## AlSn5Ge8Te14 (Cm), middle pair
r2SCAN results
remark: doubtful
pairwise interaction energy ΔE_int (positive = repulsive): -0.154 eV

## ZrZn2Ge2 (Cmcm)
SG4 results
remark: doubtful: it includes the strain energy of another functional's geometry
enthalpy of formation: -0.43 eV atom⁻¹

## HfTiNbSi6 (Imm2)
MS-B86bl results
remark: doubtful: it includes the strain energy of another functional's geometry
enthalpy of formation: -0.34 eV atom⁻¹

## Sn3PbS4 (Pm)
GLLB-SC results
orientationally averaged effective hole mass (harmonic average): 0.213 mₑ

## Zr2HfC3 (I4/mmm), (110) facet, slab thickness = 9.3 Å
r2SCAN results
E_vac − E_F: 3.94 eV

## CoIrMo2 (P4/mmm)
MS0 results
density of states within about 0.2 eV of the Fermi energy: 0.579 states/eV per atom
average Fermi velocity: 5.606 10⁵ m/s

## InMg2Ba6 (Fmmm), neutral vacant barium site (VBa) (next to 9 Ba, 1 In and 3 Mg), 27 atoms/cell
r2SCAN results
average nearest-neighbor outward relaxation at the defect site: -0.034 Å
largest host-atom relaxation distance: 0.472 Å

## RbNa2Au3Bi2 (R-3m)
r2SCAN results
calculated largest spacing between adjacent energy levels near the Fermi level: 0.301 eV
calculated E_gap (HOMO-LUMO): 0.301 eV

## PtV7 (I4/mmm)
r²SCAN+SOC results
density of states within about 0.2 eV of the Fermi energy: 0.704 states/eV per atom

## Ti2LaSrO6 (I-42m)
AM05 results
density of states within about 0.4 eV of the Fermi energy: 0.283 states/eV per atom

## RuZrHf5S (P1)
PET-OMat-S (machine-learned potential) results
G_VRH: 47.68 GPa
Young's modulus (Voigt–Reuss–Hill average): 126.5 GPa
Γ-point frequency of the computational cell's topmost phonon branch: 449.7 1/cm
Zr6RuS–Hf6RuS mixing energy (P-1 endmembers as reference): 8.064 meV atom⁻¹
Hill-averaged Poisson ratio: 0.326
longitudinal sound velocity v_l (polycrystalline): 4.045 km s⁻¹

## FeHfGe (P4/nmm), (100) facet, slab thickness = 9.6 Å
r2SCAN results
remark: doubtful
γ_surf: 1.97 J/m²

## Ag4AuPd (C2/m)
PBEsol results
density of states within about 0.4 eV of the Fermi energy: 0.290 states/eV per atom

## VO2 (Cmcm), (110) surface, 14.0 Å film
HSE06 results
electron affinity (EA): 3.56 eV

## Zr2TaGe2 (P4/mbm), (100) surface, 6.9 Å film
MS-PBEl results
remark: doubtful: it includes the strain energy of another functional's geometry
γ_surf: 2.41 J/m²

## Al9Cu4Ni2 (P-3m1), neutral vacant copper site (VCu) (next to 8 Al and 3 Cu), 45 atoms/cell
LDA results
density of states within about 0.4 eV of the Fermi energy: 0.230 states/eV per atom